- WC-type niobium nitride, N$_{\mathrm{i}}$ (q = 0), 54-site supercell, μ_Nb at the Nb-rich limit: PBEsol (remark: doubtful: it includes the strain energy of another functional's geometry) formation energy 5.98 eV
- Rh2P (Fm-3m), neutral Rh vacancy, 24-atom cell, Rh-rich: rSCAN (remark: doubtful: it includes the strain energy of another functional's geometry) formation energy 1.56 eV
- ordered Sn$_{0.5}$Si$_{1.5}$GeC (R3m, #160), O$_{\mathrm{i}}$ (q = 0), 32-atom supercell, elemental reference states: PBEsol formation energy -3.06 eV
- AgAsS$_2$ (R$\bar{3}$, #148), S$_{\mathrm{As}}$ (q = 0), 24-atom supercell, elemental reference states: PBEsol formation energy 1.29 eV
- ZnHgCdS$_3$ (P3m1, #156), V$_{\mathrm{Zn}}$ (q = 0), 24-atom supercell, elemental reference states: PBE formation energy 3.66 eV
- ordered Mg$_{0.75}$Zn$_{0.25}$O (P$\bar{6}$m2, #187), Zn$_{\mathrm{Mg}}$ (q = 0) (site 1 of 2), 32-atom supercell, elemental reference states: MACE-MPA-0 (machine-learned potential) formation energy 2.54 eV
- hexagonal lanthanum oxide, V$_{\mathrm{O}}$ (q = 0) (4-fold site), +1.5% biaxial (0001) strain, 30-atom supercell, La-rich conditions: PBE (remark: doubtful: it includes the strain energy of another functional's geometry) formation energy 0.83 eV
- In$_2$Lu$_3$N$_5$ (C2/m, #12), V$_{\mathrm{N}}$ (q = 0) (site 3 of 3), 30-atom supercell, elemental reference states: LDA (remark: doubtful) formation energy 3.39 eV